At the r2SCAN+rVV10 level, the reaction MoCl5 → MoCl4* + Cl* at a full inhibitor layer of pyridine (bound by pyridine → C5H4N* + ½ H2; 4.2 per nm²), less one molecule per cell, on Pt(111) (clean surface) (1.67 nm² periodic slab model) (remark: an unconfirmed saddle; the inhibitors move aside, over an unknown barrier) shows a reacting Mo–Cl bond distance at the saddle point of 3.39 Å, a reacting Mo–Pt bond distance at the saddle point of 3.15 Å and a reacting Cl–Pt bond distance at the saddle point of 3.49 Å.
According to r2SCAN+rVV10, (cyclopentadienyl)indium adsorbed on a full inhibitor layer of butanethiol (bound by BuSH → C4H9S* + ½ H2; 5.6 per nm²) on TiN (100), bare (1.78 nm² periodic slab model) (remark: not checked against measurements; the reference layer relaxed to a lower form) has a molecular adsorption energy, E(surface + molecule) − E(surface) − E(molecule) of -0.27 eV.
According to optB88-vdW//r2SCAN+rVV10, the reaction O-H* + Ru(dmbd)(CO)3 → O-Ru(CO)3(dmbd·H)* (Ru(dmbd)(CO)3 = tricarbonyl(2,3-dimethylbutadiene)ruthenium) on monoclinic HfO$_2$($\bar{1}$11) hydroxylated to 2.3 OH/nm² at terminal sites and 2.3 OH/nm² at bridging sites (1.31 nm² periodic slab model) (remark: r2SCAN+rVV10 missed its lab check on barriers; a lower path may exist) has an E$_a$ from the adsorbed state of 1.74 eV and a transition-state energy relative to the separated reactants of 0.65 eV.
According to r2SCAN+rVV10, HfCl4 adsorbed on a full inhibitor layer of isopropanol (bound by iPrOH → C3H7O* + ½ H2; 3.4 per nm²) on Cu(111) (clean surface) (1.48 nm² periodic slab model) (remark: not checked against measurements; the adsorbed precursor has a lower state, perhaps behind a barrier) has a molecular adsorption energy, E(surface + molecule) − E(surface) − E(molecule) of -0.45 eV.
According to transition-state theory on r2SCAN+rVV10, H2 adsorbed on β-Si3N4(0001) with 6.0 OH and 6.0 NH per nm², carrying the product of O-H* + MoCp2H2 → O-MoH(C5H5)2* + H2 (1.50 nm² periodic slab model) (remark: not checked against measurements; the slab has a lower form) has a log10 of the pre-exponential for desorption of the adsorbed molecule without reaction, in s⁻¹, at 250 °C of 12.5, a decadic logarithm of the molecular desorption rate constant in s⁻¹ at 150 °C of 12.7, a decadic logarithm of the molecular desorption rate constant in s⁻¹ at 250 °C of 12.7, a decadic logarithm of the molecular desorption rate constant in s⁻¹ at 350 °C of 12.7 and a decadic logarithm of the molecular desorption rate constant in s⁻¹ at 450 °C of 12.6.
According to transition-state theory on r2SCAN+rVV10, the reaction Co(C5H5)* + H2 → CoH(C5H5)* + H* (with that H on an atom that held the fragment) on amorphous SiO2 with 4.1 OH per nm², carrying the product of O-H* + CoCp2 → O-Co(C5H5)* + CpH (1.45 nm² cell, gas at 10 Pa) (remark: not checked against measurements; a spin crossing wasn't calculated; an unconfirmed saddle; one patch of a glass that a learned potential made; the precursor's own reaction is doubtful; the slab has a lower form; with estimated vibrations) has a log10(A / s⁻¹) for the reaction from the adsorbed state at 250 °C of 12.1 and a common logarithm of the forward reaction rate coefficient (per second, from the adsorbed state) at 250 °C of 1.7.
According to transition-state theory on HSE06-D3(BJ)//r2SCAN+rVV10, H2 adsorbed on amorphous TiO$_2$ with 4.1 OH per square nanometre, following O-H* + MoO$_2$Br$_2$ → O-MoO$_2$Br* + HBr (1.46 nm² periodic slab model) (remark: not checked against measurements; one patch of a glass that a learned potential made; the precursor's own reaction is doubtful) has an activation energy for molecular desorption from the Arrhenius equation at 250 °C of 0.03 eV, a decadic logarithm of the molecular desorption rate constant in s⁻¹ at 150 °C of 12.1, a decadic logarithm of the molecular desorption rate constant in s⁻¹ at 250 °C of 12.2, a decadic logarithm of the molecular desorption rate constant in s⁻¹ at 350 °C of 12.3 and a decadic logarithm of the molecular desorption rate constant in s⁻¹ at 450 °C of 12.3.
According to r2SCAN+rVV10, tetrakis(ethylmethylamido)hafnium adsorbed on a full inhibitor layer of butanethiol (bound by BuSH → C4H9S* + ½ H2; 6.1 per nm²) on bare W(110) (1.48 nm² cell) has an interatomic distance of the closest molecule–inhibitor hydrogen–hydrogen pair of 2.22 Å, a Hf height of the precursor above the pristine layer's top heavy atom of 4.6 Å and a Bader net charge of the adsorbate of 0.01 e.
At the transition-state theory on rev-vdW-DF2//r2SCAN+rVV10 level, the reaction [C4H9S]* + MoCp2H2 → H* + [C4H9S]MoH(C5H5)2 (MoCp2H2 = bis(cyclopentadienyl)dihydridomolybdenum) at a full inhibitor layer of butanethiol (bound by BuSH → C4H9S* + ½ H2; 5.9 per nm²) on Mo(110) (clean surface) (1.54 nm² supercell, gas pressure 10 Pa) (remark: not checked against measurements; a higher saddle may lie on the way; from a constrained structure, not a true saddle; the top may be a constrained point on the way into the layer; with estimated vibrations) shows a common logarithm of the forward reaction rate coefficient (per second, from the adsorbed state) at 250 °C of -35.6.
At the r2SCAN+rVV10 level, the reaction Cu(dmap)2 → C10H23CuN2O2* + H* (by C-H scission; Cu(dmap)2 = bis(1-dimethylamino-2-propoxo)copper) on Ru(0001) (clean surface) (1.57 nm² periodic slab model) (remark: other bonds change too) shows a transition-state Bader charge of the reacting C atom of 0.16 e and a transition-state Bader charge of the reacting H atom of 0.00 e.
According to transition-state theory on rev-vdW-DF2//r2SCAN+rVV10, H2 adsorbed on AlN(0001), with NH2 on three in four of the top Al atoms and NH3 on the rest, carrying the product of N-H* + RuCp2 → N-Ru(C5H5)* + CpH (1.00 nm² cell, gas at 10 Pa) (remark: not checked against measurements; the polar slab has an unscreened field; the reference surface relaxed to a lower form) has a log10 of the equilibrium fractional coverage of the molecular (non-dissociated) precursor state at 250 °C, ignoring its reactions of -7.5.
At the transition-state theory on ωB97M-V//r2SCAN+rVV10 level, the reaction O-H* + HfCl4 → O-HfCl3* + HCl at a full inhibitor layer of butanethiol (bound by BuSH + OH* → C4H9S* + H2O; 5.8 per nm²), less one molecule per cell, on hydroxyl-covered hexagonal La$_2$O$_3$(0001) (OH coverage 10.0 nm⁻²) (1.20 nm² supercell, gas pressure 10 Pa) (remark: not checked against measurements; from a constrained structure, not a true saddle; the slab has a lower form; the surface has many forms, and lower ones may exist; the true top may be higher; with estimated vibrations) shows an Arrhenius activation energy at 250 °C, relative to the adsorbed state of 0.55 eV, a common logarithm of the forward reaction rate coefficient (per second, from the adsorbed state) at 250 °C of 6.9 and a log10 of the reactive sticking probability at 250 °C of -4.3.
At the RPBE//r2SCAN+rVV10 level, the reaction C6H9* + H2O → hexyne + OH* at a full inhibitor layer of 3-hexyne (bound by hexyne → C6H9* + H*; 2.6 per nm²) on bare C54-TiSi2(001) (1.57 nm² cell) (remark: r2SCAN+rVV10 missed its lab check on layers' densities and losses; the slab has a lower form) shows a reaction energy for desorption of the gaseous product of -0.06 eV.
According to r2SCAN+rVV10, the reaction Ru(EtCp)2 → Ru(EtCp)* + EtCp* (Ru(EtCp)2 = bis(ethylcyclopentadienyl)ruthenium) on bare Rh(111) (0.99 nm² cell) (remark: not checked against measurements; r2SCAN+rVV10's magnetism here may be an artefact) has a ΔE, separated reactants → adsorbed products, annealed surface of -3.45 eV.
At the transition-state theory on HSE06-D3(BJ)//r2SCAN+rVV10 level, the reaction O-H* + Ru(EtCp)2 → O-Ru(EtCp)* + EtCpH (Ru(EtCp)2 = bis(ethylcyclopentadienyl)ruthenium) at a full inhibitor layer of (dimethylamino)trimethylsilane (bound by SiMe3(NMe2) + H* → SiC3H9* + C2H7N; 2.8 per nm²), less one molecule per cell, on native oxide of Co metal (wurtzite CoO(0001) model, 5.7 bridging OH groups per nm²) (1.40 nm² supercell, gas pressure 10 Pa) (remark: not checked against measurements; with estimated vibrations) shows a common logarithm of the forward reaction rate coefficient (per second, from the adsorbed state) at 250 °C of -14.7.
At the transition-state theory on rev-vdW-DF2//r2SCAN+rVV10 level, (2,4-dimethylpentadienyl)(ethylcyclopentadienyl)ruthenium adsorbed on bare cubic TaN(100), distorted (1.54 nm² periodic slab model) (remark: not checked against measurements; crowded by its periodic images; its electronic state is in doubt; the adsorbed molecule has a nearly broken bond; the ideal slab's distortion is peculiar to this cell) shows an activation energy for molecular desorption from the Arrhenius equation at 250 °C of 2.92 eV, a decadic logarithm of the molecular desorption rate constant in s⁻¹ at 150 °C of -14.6, a decadic logarithm of the molecular desorption rate constant in s⁻¹ at 250 °C of -8.0, a decadic logarithm of the molecular desorption rate constant in s⁻¹ at 350 °C of -3.5 and a decadic logarithm of the molecular desorption rate constant in s⁻¹ at 450 °C of -0.3.